| Compound | Symmetry | System | Method | Remark | Result |
|---|---|---|---|---|---|
| tetragonal Ba2LaCu3O7 | P4mm | - | r2SCAN+D4 | - | density of states within about 0.4 eV of the Fermi level 0.335 states/eV per atom |
| UReB4 | Cmmm | (010) surface, 9.3 Å film | MS1 | - | work function 3.11 eV |
| (11-20) rhombohedral PtNiF2 surface | R-3m | 7.0 Å thick | GGA-PBEsol | - | calculated band gap 0.00 eV |
| (110) orthorhombic CsO surface | Cmce | 15.9 Å thick | r²SCAN | - | electron affinity 0.45 eV |
| Ca3ZrTa3N8 | R-3m | neutral Ca vacancy, 30-atom cell, from the pure elements | HSE | doubtful: it includes the strain energy of another functional's geometry | formation energy 2.14 eV |
| (110) tetragonal Ir3Rh5 surface | P4/mmm | 7.6 Å thick | HSE | - | density of states within about 0.2 eV of the Fermi level 1.240 states/eV per atom |
| In5N2P3 | Cm | - | GGA-PBEsol | - | bulk modulus 84 GPa |
| monoclinic Y2Al3Si2 | C2/m | - | r2SCAN+D3(BJ) | - | density of states within about 0.2 eV of the Fermi level 0.276 states/eV per atom |
| (10-10) hexagonal Mg3Pt2PdGa3 surface | P-62m | 6.0 Å thick | r2SCAN+D3(BJ)-ATM | doubtful: it includes the strain energy of another functional's geometry | surface energy 1.51 J/m² |
| orthorhombic Al4ZrSiO10 | Amm2 | - | optB86b-vdW | - | hole mass (harmonic mean over directions) 1.337 m_e |
| monoclinic InTaOBr4 | C2 | two-dimensional (2D) nanosheet, layer count 2 | HSE | - | mean electron effective mass 0.48 electron masses |
| cubic TiMnCo4 | F-43m | Cu_Co, 1 in every 16 substituted | PBEsol+DMFT | - | largest lasting moment of a d shell in the paramagnet 3.668 μB; largest instantaneous moment of a d shell 3.803 μB |
| triclinic Na4TiO4 | P-1 | V_O⁰ (site 3 of 4), supercell size: 36 atoms | HSE | - | calculated widest gap near the Fermi level 2.943 eV; calculated gap between filled and empty levels 2.148 eV |
| monoclinic Cu4Te2S | P21/m | V_Cu⁰ (site 2 of 3), supercell size: 28 atoms | vdW-DF-cx | - | density of states within about 0.4 eV of the Fermi level 0.514 states/eV per atom |
| (110) cubic MgYPt2 surface | Fm-3m | 7.0 Å thick | SevenNet-l3i5 (machine-learned potential) | - | surface energy 0.79 J/m² |
| tetragonal LaY4Al5 | P4/mmm | V_Y⁰ (site 1 of 2), supercell size: 40 atoms | r²SCAN | - | mean outward shift of the defect site's first shell of neighbours -0.505 Å; largest shift of a host atom 0.566 Å |